When the (010) surface of ZrTiNbN3 in C2/c (14.0 Å film) is calculated with r2SCAN+D3(BJ)+SOC, the calculated VBM–CBM gap is 0.00 eV.

When a slab cut parallel to the (101̄0) plane of Sc₆Zr₂Ag (about 15 Å thick (on the ordered crystal's own axes), with Y for the outermost Sc) is calculated with HSE06 hybrid DFT, the calculated VBM–CBM gap is 0.00 eV.

We ran HSE06 hybrid DFT on a (100) film of SrScSn (about 7 Å thick (on the ordered crystal's own axes)) and found that its calculated VBM–CBM gap is 0.00 eV.

We ran HSE06 hybrid DFT on Rb₃K₃Cd₆AsP₅ in No. 157 and found that its calculated VBM–CBM gap is 0.88 eV.

When the (100) facet of Fe₅Rh in No. 12 (12.9 Å film) is calculated with HSE06 hybrid DFT, the calculated VBM–CBM gap is 0.00 eV.

When the (110) surface of TiVRhGa in F-43m (4.3 Å film) is calculated with HSE06 hybrid DFT, the calculated VBM–CBM gap is 0.00 eV.

We ran N12 on the (010) facet of PdAgS₄ in No. 13 (3.9 Å film) and found that its calculated VBM–CBM gap is 0.00 eV.

We ran GW (G0W0 from PBE) on GaPTe₂Se₂ in No. 1 and found that its calculated VBM–CBM gap is 1.59 eV.

We ran r2SCAN meta-GGA on a slab cut parallel to the (001) plane of CaCo₄Sn₆ (about 9 Å thick (on the ordered crystal's own axes), with Ge for the outermost Sn) (remark: doubtful: the gap is so narrow that the bands may be crossed or inverted) and found that its calculated VBM–CBM gap is 0.11 eV.

When the (110) facet of ScPdNiGa in No. 216 (4.3 Å film) is calculated with HSE06 hybrid DFT, the calculated VBM–CBM gap is 0.00 eV.

We ran r2SCAN meta-GGA on the (101) surface of Th2Ge in I4/mcm (4.6 Å film) and found that its calculated VBM–CBM gap is 0.00 eV.

When Ca₃PCl₃ perovskite is calculated with vdW-DF2, the calculated VBM–CBM gap is 1.84 eV.

When the (110) facet of MgNi₂Al in No. 123 (6.1 Å film) is calculated with HSE06 hybrid DFT, the calculated VBM–CBM gap is 0.00 eV.

When TbPd₂Ge₂ in No. 139 is calculated with GGA-PBEsol, the calculated VBM–CBM gap is 0.00 eV.

We ran HISS on the (010) facet of Ru₃Co₂Ni₂ in No. 8 (6.4 Å film) and found that its calculated VBM–CBM gap is 0.00 eV.

When the (0001) facet of MgGa₂ in No. 194 (13.6 Å film) is calculated with HSE06 hybrid DFT, the calculated VBM–CBM gap is 0.00 eV.

When the (010) facet of Mo₂N₃ in No. 8 (12.8 Å film) is calculated with HSE06 hybrid DFT (remark: doubtful: the gap is so narrow that the bands may be crossed or inverted), the calculated VBM–CBM gap is 0.14 eV.

When CuCoSnSe4 in Imma is calculated with HSE06 hybrid DFT, the calculated VBM–CBM gap is 0.71 eV.

We ran HSE06 hybrid DFT on the (112̄0) facet of Li₄SrAs₂ in No. 166 (10.9 Å film) and found that its calculated VBM–CBM gap is 1.60 eV.

When the (001) facet of YCu₄P₂ in No. 136 (5.6 Å film) is calculated with HSE06 hybrid DFT, the calculated VBM–CBM gap is 0.00 eV.

When the (11-20) surface of CaYCu2Ge2 in P-3m1 (8.4 Å film) is calculated with HISS, the calculated VBM–CBM gap is 0.00 eV.

We ran HSE06 hybrid DFT on Fr₂MoOCl₅ in No. 107 and found that its calculated VBM–CBM gap is 2.73 eV.

When NdSc₃O₈ in No. 8 is calculated with GGA-PBEsol, the calculated VBM–CBM gap is 0.36 eV.

When the (110) facet of Zr₂AgIn in No. 123 (4.4 Å film) is calculated with HISS, the calculated VBM–CBM gap is 0.00 eV.

We ran B1WC on Mg3STe2 in Imm2 and found that its calculated VBM–CBM gap is 2.82 eV.

When Sc₂ZrGa₂ in No. 127 is calculated with r2SCAN+SOC, the calculated VBM–CBM gap is 0.00 eV.

When ScSiSe₃ in No. 148 is calculated with r2SCAN meta-GGA, the calculated VBM–CBM gap is 1.47 eV.

When NaLi₂Sb in No. 225 is calculated with HISS+SOC, the calculated VBM–CBM gap is 1.27 eV.

We ran HSE06 hybrid DFT on Sr4IrPd in C2/c and found that its calculated VBM–CBM gap is 0.00 eV.

When the (110) surface of Mn3Au4 in I4/mmm (4.7 Å film) is calculated with r2SCAN meta-GGA (remark: not the ground state), the calculated VBM–CBM gap is 0.00 eV.

When the (110) facet of Sr₂Mn₂SnO₈ in No. 12 (10.4 Å film) is calculated with GGA-PBEsol, the calculated VBM–CBM gap is 0.74 eV.

When CdZn₂Se₃ in No. 9 is calculated with GW (G0W0 from r2SCAN), the calculated VBM–CBM gap is 2.15 eV.